Calculated properties

FeRu3 in Pm-3m, no. 221; r²SCAN; E_f: 0.2 eV/atom
N2SeS2Cl in Pbca, no. 61; HSE06+D3; E_f: 0.3 eV/atom
Sr2ON2 in I4_1/amd, no. 141; r²SCAN; E_f: -1.5 eV/atom
ScNbO3 in Pca2_1, no. 29; r²SCAN; E_f: -3.2 eV/atom
CoHfO3 in P6_3mc, no. 186; r²SCAN+U; E_f: -2.7 eV/atom
AgZn2InSe4 in P-3m1, no. 164; r²SCAN+rVV10; E_f: -0.6 eV/atom
HfInPo in P2_1/m, no. 11; r²SCAN+rVV10; E_f: -0.4 eV/atom
Ba2ThSnO6 in R-3, no. 148; r²SCAN; E_f: -3.1 eV/atom
VRhGa2 in Fm-3m, no. 225, non-spin-polarized; r²SCAN; E_f: -0.2 eV/atom
YB2C2 in P4/mbm, no. 127; r²SCAN; E_f: -0.5 eV/atom
AcAs in Fm-3m, no. 225; r²SCAN+rVV10; E_f: -1.8 eV/atom
NiGaS2 in P-3m1, no. 164; rev-vdW-DF2; E_f: -0.5 eV/atom
TiMnH in P4/mmm, no. 123, non-spin-polarized; r²SCAN; E_f: -0.1 eV/atom
ZrWO5 in C2/m, no. 12; r²SCAN+rVV10; E_f: -2.9 eV/atom
MgBO2F in P21/c; r²SCAN; E_f: -3.0 eV/atom
Hf6MnTe2 in P-62m, no. 189; r²SCAN; E_f: -0.4 eV/atom
NbMn4Ga2C3 in R-3m, no. 166; r²SCAN; E_f: -0.2 eV/atom
CaIrO3F in Pbcn, no. 60; r²SCAN; E_f: -2.1 eV/atom
BiB2Se6 in P4_2/mnm, no. 136; r²SCAN+rVV10; E_f: 0.0 eV/atom
SnP2S7 in P2/c; r²SCAN+rVV10; E_f: -0.3 eV/atom
Hf4VO8 in Pmmn, no. 59; r²SCAN; E_f: -3.3 eV/atom
CeCoB4 in Pbam, no. 55; r²SCAN; E_f: -0.5 eV/atom
Zr2WO7 in C2, no. 5; r²SCAN+rVV10; E_f: -3.1 eV/atom
PtZn2 in P-6m2, no spin; r²SCAN; E_f: -0.4 eV/atom